Calculated properties

Zr8NO2 (space group P-3m1, #164) was studied in SevenNet-0 (machine-learned potential), where its c11 equals 156.3 GPa, its c12 equals 163.1 GPa, its c13 equals 85.04 GPa, its c33 equals 109.3 GPa and its c44 equals 20.70 GPa.
Within PBEsol, silver mercury bismuth oxide (AgHg3BiO6) (space group R-3c, #167) (remark: doubtful: the cell is unstable against strain in DFT) is found to have a c11 of 47.76 GPa, a c12 of 71.54 GPa, a c13 of 41.08 GPa, a c33 of 99.68 GPa and a c44 of 6.95 GPa.
potassium indium telluride (KInTe2) (space group I-42d, #122) was studied in HSE06 (remark: doubtful: the cell is unstable against strain in DFT), where its c11 equals 39.37 GPa, its c12 equals 16.32 GPa, its c13 equals 13.11 GPa, its c33 equals 11.69 GPa and its c44 equals 7.44 GPa.
Within PBEsol, Sc5IrPt4 (space group P4/mmm) (remark: doubtful: the cell is unstable against strain in DFT) is found to have a c11 of 153.6 GPa, a c12 of 187.7 GPa, a c13 of 134.5 GPa, a c33 of 201.5 GPa and a c44 of 63.22 GPa.
AgBSe2 (space group I-42d, #122) was studied in r2SCAN (remark: doubtful: the cell is unstable against strain in DFT), where its c11 equals 123.7 GPa, its c12 equals 67.40 GPa, its c13 equals 67.61 GPa, its c33 equals 86.18 GPa and its c44 equals -4.75 GPa.
Fe5Ga2Al intermetallic (space group I4/mmm, #139) was studied in PET-OMat-S (machine-learned potential), where its c11 equals 210.1 GPa, its c12 equals -36.18 GPa, its c13 equals 106.8 GPa, its c33 equals 181.5 GPa and its c44 equals 93.11 GPa.
NaNbRhIn (space group F-43m) was studied in SevenNet-l3i5 (machine-learned potential), where its c11 equals 152.8 GPa, its c12 equals 129.8 GPa and its c44 equals -15.61 GPa.
Within optB88-vdW, cadmium mercury zinc telluride (CdHgZn2Te4) (space group P-4m2, #115) is found to have a c11 of 63.11 GPa, a c12 of 20.55 GPa, a c13 of 34.59 GPa and a c33 of 24.97 GPa.
Within r2SCAN, WCrFeAl intermetallic (space group F-43m, #216) (remark: doubtful: the run may have ended in a false, metastable or unconverged electronic or spin state) is found to have a c11 of -70.79 GPa and a c12 of -195.4 GPa.
Within PET-MAD-S 1.6 (machine-learned potential), copper tin antimonide (CuSnSb) (space group F-43m, #216) is found to have a c11 of 112.8 GPa, a c12 of 45.03 GPa and a c44 of -9.92 GPa.
Within r2SCAN, PtNi3 intermetallic (space group R-3m, #166) (remark: doubtful: a label or description may not fit the structure that was computed) is found to have a c11 of 359.3 GPa, a c12 of 165.3 GPa, a c13 of 144.9 GPa, a c33 of 372.0 GPa and a c44 of 80.58 GPa.
Within SevenNet-l3i5 (machine-learned potential), Pd5Au4Bi (space group P4/mmm) is found to have a c11 of 125.2 GPa, a c12 of 139.2 GPa, a c13 of 104.6 GPa, a c33 of 114.2 GPa and a c44 of 20.44 GPa.
La2Cu2SO3 (space group R-3m, #166) was studied in MACE-MPA-0 (machine-learned potential), where its c11 equals 93.22 GPa, its c12 equals 63.17 GPa, its c13 equals 58.28 GPa, its c33 equals 135.4 GPa, its c44 equals -1.43 GPa and its highest zone-center phonon frequency of the computed cell equals 634.0 1/cm.
Within HSE06, Ti5Ni3 intermetallic (space group Im-3m, #229) is found to have a c11 of 199.7 GPa, a c12 of 128.9 GPa and a c44 of -3.07 GPa.
Within PBEsol, hexagonal SrNiO3 (space group P63/mmc) (remark: doubtful: the cell is unstable against strain in DFT) is found to have a c11 of 185.3 GPa, a c12 of 63.56 GPa, a c13 of 43.01 GPa, a c33 of 265.6 GPa and a c44 of -18.73 GPa.
MgPtPdAl intermetallic (space group F-43m, #216) was studied in EAM (force field), where its c11 equals 108.0 GPa, its c12 equals 122.7 GPa and its c44 equals 56.88 GPa.
SnGeSSe3 (space group P3m1, #156) was studied in PET-OMat-S+D3(BJ) (machine-learned potential), where its c11 equals 97.60 GPa, its c12 equals 36.07 GPa, its c13 equals 37.68 GPa, its c33 equals -11.83 GPa and its c44 equals 6.26 GPa.
MoCo2Ni intermetallic (space group Fmmm, #69) was studied in EAM (force field) (remark: doubtful: it relaxed to a cell whose proportions differ from the given one's by over 8%), where its c11 equals 112.8 GPa, its c12 equals 195.0 GPa, its c13 equals 137.2 GPa, its c33 equals 195.1 GPa and its c44 equals 85.16 GPa.
Nb4GeSe8 (space group F-43m, #216) was studied in PET-OMat-S (machine-learned potential), where its c11 equals 79.35 GPa, its c12 equals 42.40 GPa and its c44 equals -28.69 GPa.
palladium tin fluoride (PdSnF6) (space group P-31c, #163) was studied in PBEsol (remark: doubtful: the cell is unstable against strain in DFT), where its c11 equals 47.42 GPa, its c12 equals 17.42 GPa, its c13 equals 29.88 GPa, its c33 equals 75.51 GPa and its c44 equals -96.37 GPa.
BaPtPdIn2 (space group P4/nmm) was studied in PET-MAD-S 1.6 (machine-learned potential), where its c11 equals 110.2 GPa, its c12 equals 46.45 GPa, its c13 equals 67.02 GPa, its c33 equals 103.6 GPa and its c44 equals 0.17 GPa.
Within PBEsol, ordered K1.5Na0.5O (space group P-3m1, #164) is found to have a c11 of 41.42 GPa, a c12 of 9.83 GPa, a c13 of 1.25 GPa, a c33 of 1.80 GPa, a c44 of 0.15 GPa and a highest zone-center phonon frequency of the computed cell of 350.1 1/cm.
Within PBEsol, lanthanum niobium oxide (LaNbO4) (space group I41/a, #88) (remark: doubtful: the cell is unstable against strain in DFT) is found to have a c11 of 189.5 GPa, a c12 of 126.3 GPa, a c13 of 71.37 GPa, a c33 of 161.2 GPa and a c44 of 33.49 GPa.
Within SevenNet-l3i5+D3(BJ) (machine-learned potential), CaS2O6 (space group R3, #146) is found to have a c11 of 31.48 GPa, a c12 of 12.79 GPa, a c13 of -5.34 GPa, a c33 of 17.15 GPa and a c44 of -0.45 GPa.